DFT results

When free-standing 2H-MoTe₂ monolayer with an adsorbed I atom is calculated with dielectric-dependent range-separated hybrid r²SCAN (remark: a further charge may be stable), the q_max (stable charge states) is 1 e and the stable charge state, min. is -1 e.

When Mg dissolved interstitially in a-SiCN:H with 21% H (εF = Eg/2, referenced to the VBM) is calculated with DD-PBE0 on r²SCAN geometries (remark: not checked against measurements; the glass is a bond-switching model; no lower charge was tried; the guest binds to a flaw of the glass in some cells), the ground-state charge state is 0.00 e.

When the Hf-H pair (Hf_Al–Hᵢ) in alpha-Al₂O₃ (spin-polarized, total moment 1 μB at charge state +1 and 0 μB at charge state 0) is calculated with hybrid DFT (HSE06) (remark: one charge is never the lowest (negative U)), the transition level ε(0/+1) measured from the VBM is 3.16 eV and the transition level ε(0/+1) measured down from the CBM is 4.95 eV.

We ran DFT (r2SCAN) on wurtzite GaN with Ca on 8.33% of the cation sites and Ti on 8.33% of the cation sites ((0001) film at +2% biaxial strain, one quasi-random Ga40Ca4Ti4N48 cell, uniform polarization reversal through the layered hexagonal structure) (remark: not checked against measurements) and found that its polarization switching barrier is 363.5 meV per formula unit, its total energy change on polarization reversal with the dopant configuration frozen is 9.3 meV per formula unit and its spontaneous polarisation along c, taken as half the switched charge is 119.7 μC cm⁻².

We ran PBE0-D3(BJ)/SMD//B3LYP-D4 on the aqueous cleavage of the Ge-Ge bond of Ge(GeH3)(OH)2-GeH3 (a cluster model of germanium) by HF (6 further explicit waters, etchant at 1 mol/L, associative path) (remark: this method missed its lab check; the change with temperature is unreliable; ωB97M-V's barriers for Ge and SiGe are far above those from measured etch rates) and found that its decadic logarithm of the Eyring–Polanyi rate per bond in s⁻¹ at 80 °C with etchant at 1 mol dm⁻³ is -7.6.

When randomly distributed substitutional Pt on Rh sites in Rh (space group Fm3̄m) (c = 5.8/100 per lattice site, no phonons, direction-averaged) is calculated with LDA + Kubo-Greenwood on PBEsol geometries (remark: the extrapolation to zero broadening is over 20% unsure; may be somewhat high, as the method gives the perfect crystal a resistivity too; spin-orbit coupling, which is left out, would probably raise it), the ρ0 is 1.2 μΩ·cm and the specific residual resistivity of the defects ρ0/c is 0.21 μΩ cm per % of sites.

When Pd at the Si position (Pd_Si) in 4H-SiC (4H polytype, charge -1, spin 3/2, on the hexagonal site of Si, about C3v symmetry, nucleus: Si with 4 C at 1.83 to 1.90 Å, 3.09 Å from the atom with the most spin, mean of 6 alike) is calculated with DD-PBE0 on HSE06 geometries (remark: the isotropic part lacks core polarization), the ²⁹Si isotropic hyperfine coupling constant is 0.51 MHz and the anisotropic ²⁹Si hyperfine constant b (A∥ = a + 2b) is -0.25 MHz.

When the gas-phase dissociative ionization e⁻ + MgCp(vinyl) → MgCp + C2H3⁺ + 2 e⁻ is calculated with ωB97M-V//ωB97X-D3(BJ) (remark: not checked against measurements), the thermochemical reaction threshold ΔE(0 K) is 11.65 eV.

When the reaction Ru(CH3CH)Cp(CO)2* → RuCp(CO)2* + CH3CH* on Ru(10-11) is calculated with rev-vdW-DF2 (remark: this method missed its lab check; an adsorbate's ring lies on the surface, and has nearly left its metal; a lower path, on which other bonds change too, may exist), the forward activation barrier from the adsorbed reactant is 0.23 eV.

When one Ne atom in glassy SnO₂ (at one cell's bottleneck, in a ring of 4 Sn and 4 O atoms, centred 0.65 Å from the nearest atom of the undisturbed glass, closest contact Ne to O 2.18 Å) is calculated with transition-state theory on r²SCAN+rVV10 (remark: not checked against measurements; a learned potential made the glass; bonds of the glass change; uncertain by an order of magnitude or more; a real film may be far more permeable), the log₁₀ gas permeability in mol·m/(m²·s·Pa), that cell, dilute limit, 25 °C is -67.8, the log₁₀ gas permeability in mol·m/(m²·s·Pa), that cell, dilute limit, 200 °C is -48.0 and the log₁₀ gas permeability in mol·m/(m²·s·Pa), that cell, dilute limit, 400 °C is -37.9.

We ran HSE06+D3(BJ) on an O vacancy with 2 N in place of 2 O beside it near the interface of amorphous Al2O3 on monolayer MoS2 (a-Al₂O₃ side of interface 1, d = 1.5 Å) (remark: one site in one model; includes a wider rearrangement of the stack; this method missed its lab check) and found that its (+1/0) charge transition level above the VBM of monolayer MoS₂ is 1.39 eV.

When a surface Co atom (bonded to 9 Co, and to C of the adsorbate; 0.1 Å above the adsorbate-free surface's top heavy atom; one of 3 alike) beside the adsorbed product of the step InMe3 → InMe2* + Me* on clean Co(0001) surface (areal coverage of 1.19 per square nanometer) is calculated with RPBE ΔSCF on r²SCAN+rVV10 geometries (remark: its lab check passed, but had no case like this; its calibration, in a metal, may not carry over; the product may have lower forms; about the mean of a spin-split line), the Co 2p3/2 BE (vs. EF, one-point calibration to experiment) is 778.17 eV.